AM05 predicts that the (10-10) face of ScAuSn [P6₃mc] (thickness t = 3.9 Å) (remark: doubtful: it includes the strain energy of another functional's geometry) has a surface energy of 1.46 J/m².

MACE-MPA-0 (machine-learned potential) gives the (110) surface of ZrMoO4 [I41/amd] (8.8 Å film) a surface energy of 1.10 J/m².

DFT (LDA) predicts that the (010) face of TaAu₅ [Amm2] (thickness t = 4.2 Å) (remark: doubtful: it includes the strain energy of another functional's geometry) has a surface energy of 2.00 J/m².

optB86b-vdW gives the (001) surface of PuSb [Fm-3m] (6.1 Å film) (remark: doubtful: it includes the strain energy of another functional's geometry) a surface energy of 0.83 J/m².

MACE-MPA-0 (machine-learned potential) gives the (110) face of ScCrO₄ [I4₁/amd] (thickness t = 4.8 Å) a surface energy of 0.59 J/m².

CHGNet 0.3.0 (machine-learned potential) gives the (100) face of UCu₂Ge₂ [I4/mmm] (thickness t = 6.0 Å) a surface energy of 0.97 J/m².

DFT (r2SCAN) gives the (100) surface of Ag3Al [C2/m] (4.0 Å film) (remark: doubtful: the cells may differ in a second way, such as a distortion that only some of them made, so their differences needn't come from the stated change) a surface energy of 1.02 J/m².

hybrid DFT (HSE06) gives the (110) face of Rh₃Pd [P4/mmm] (thickness t = 7.6 Å) (remark: doubtful: it includes the strain energy of another functional's geometry) a surface energy of 2.39 J/m².

DFT (PBEsol) gives the (010) surface of RbAgHgSe2 [C2/m] (8.8 Å film) a surface energy of 0.21 J/m².

hybrid DFT (HSE06) predicts that the (100) face of TiTaMo₄ [Cmmm] (thickness t = 8.9 Å) (remark: doubtful: it includes the strain energy of another functional's geometry) has a surface energy of 2.97 J/m².

HSE03 gives the (10-11) face of La₄Zn₂In [R-3m] (thickness t = 8.9 Å) (remark: doubtful: it includes the strain energy of another functional's geometry) a surface energy of 0.82 J/m².

DFT (r2SCAN) gives the (010) face of NaBH₃ [P-1] (thickness t = 12.7 Å) a surface energy of 0.26 J/m².

optB86b-vdW+SOC gives the (100) face of Mn₅Ge [Cmmm] (thickness t = 3.7 Å) (remark: doubtful: it includes the strain energy of another functional's geometry) a surface energy of 2.74 J/m².

r²SCAN+SOC gives the (0001) face of La₂Y₃ [R-3m] (thickness t = 14.5 Å) a surface energy of 1.06 J/m².

HISS predicts that the (100) face of Ag₅Al₆ [C2/m] (thickness t = 9.3 Å) (remark: doubtful: it includes the strain energy of another functional's geometry) has a surface energy of 0.86 J/m².

r²SCAN+D3(BJ) gives the (001) face of Sc₂Se₃ [Fddd] (thickness t = 22.8 Å) (remark: doubtful: it includes the strain energy of another functional's geometry) a surface energy of 0.65 J/m².

DFT (r2SCAN) gives the (010) face of Sc₃MoN₄ [P2/c] (thickness t = 12.4 Å) a surface energy of 2.63 J/m².

DFT (r2SCAN) gives the (010) face of ordered Sc₀.₇₅Ga₀.₂₅N [C2/m] (thickness t = 6.2 Å) a surface energy of 2.44 J/m².

DFT (LDA) gives the (001) face of Sc₅SbTe₄ [I4/m] (thickness t = 8.7 Å) (remark: doubtful: it includes the strain energy of another functional's geometry) a surface energy of 0.58 J/m².

MS1 predicts that the (110) surface of BaSrAl2 [Cmcm] (4.4 Å film) (remark: doubtful: it includes the strain energy of another functional's geometry) has a surface energy of 0.60 J/m².

PET-OMat-S (machine-learned potential) gives the (10-10) face of La₃Pt₂In₃ [P-62m] (thickness t = 13.5 Å) a surface energy of 0.95 J/m².

hybrid DFT (HSE06) predicts that the (110) face of MnPdGa₂ [P4/mmm] (thickness t = 7.9 Å) (remark: doubtful: it includes the strain energy of another functional's geometry) has a surface energy of 0.96 J/m².

PET-OMAD-S (machine-learned potential) predicts that the (010) surface of Au2GaTe3 [Cc] (19.7 Å film) has a surface energy of 0.26 J/m².

DFT (PBEsol) predicts that the (11-20) surface of KTlCl2 [R3m] (4.3 Å film) has a surface energy of 0.15 J/m².

PET-MAD-S 1.6 (machine-learned potential) predicts that the (100) surface of Zr2Pt2Ga [C2/c] (4.4 Å film) has a surface energy of 1.77 J/m².

DFT (PBEsol) predicts that the (110) surface of MnCo2Ga3 [P4/mmm] (5.9 Å film) has a surface energy of 1.79 J/m².

DFT (r2SCAN) predicts that the (100) face of Y₅SiSe₄ [I4/m] (thickness t = 4.5 Å) has a surface energy of 1.00 J/m².

SCAN predicts that the (11-20) surface of InAl3N4 [R3m] (8.0 Å film) (remark: doubtful: it includes the strain energy of another functional's geometry) has a surface energy of 1.90 J/m².

r²SCAN+SOC gives the (100) face of CaMgIn [Pnma] (thickness t = 7.7 Å) a surface energy of 0.81 J/m².

DFT (PBEsol) gives the (110) face of Ta₃In [P4/mmm] (thickness t = 9.6 Å) a surface energy of 2.11 J/m².

DFT (PBEsol) gives the (10-10) face of Ca₆AuSb₂ [P-62m] (thickness t = 21.3 Å) a surface energy of 0.61 J/m².

PET-OMAD-S (machine-learned potential) predicts that the (110) surface of ZnMoO4 [P2/c] (10.8 Å film) has a surface energy of 0.64 J/m².